Computed values

Calculations on a shorted capacitor of tetragonal (P4mm) BaTiO3 (001) between Co-ended CoAl(001) electrodes (16 cation planes thick, ending in TiO2 below and BaO above, CsCl-type CoAl strained to fit the film, abrupt single-domain model, polarized toward the top interface) with r2SCAN+rVV10 (remark: not checked against measurements; carriers spilled into the film in r2SCAN+rVV10, so barriers and fields reflect a pinned band edge, not the interface) yield an out-of-plane polarization in the film's middle as a share of the bulk's of 74 %. With HSE06, we obtain for tin substituting for gallium in gallium phosphide (remark: this method missed its lab check) a transition level above valence band (+1/0) of 2.18 eV and a transition level below conduction band (+1/0) of 0.08 eV. Measurements on GaP (F-43m) find a defect level below the conduction band of 0.065 eV (for Sn, donor, Ga site, optical or Hall). Measurements on GaP (zincblende, F-43m) find a defect level below the conduction band of 0.072 eV (for Sn, donor, Ga site). Calculations on MoF6 adsorbed on a full inhibitor layer of bis(dimethylamino)dimethylsilane (bound by SiMe2(NMe2)2 → SiC4H12N* + C2H6N*; 1.1 per nm²), less one molecule per cell, on pristine TiN(100) (1.78 nm² of surface per supercell) with optB88-vdW//r2SCAN+rVV10 (remark: not checked against measurements) yield a molecular adsorption energy (negative if bound) of -4.90 eV. With transition-state theory on r2SCAN+rVV10, we obtain for the reaction Si-C + H2 → Si-H + H-C of one molecule with one Si-C bond in non-crystalline SiC hydrogenated to 42 at.% H (cell formula Si40C44H60) (at a representative 1.89 Å Si–C bond, with the attacked Si coordinated by 4 C, and the leaving C by 2 H and 2 Si at 105°, 107° and 115° to that bond) (remark: not checked against measurements; the glass is a bond-switching model; may be several orders of magnitude too high; the highest of 2 saddles; no tunnelling or back reaction) a log10 of the rate constant in s⁻¹ (once the molecule is beside the bond, 25 °C) of -38.4 and a log10 of the rate per bond in s⁻¹ (in equilibrium with the gas at 1 bar, 25 °C) of -43.6.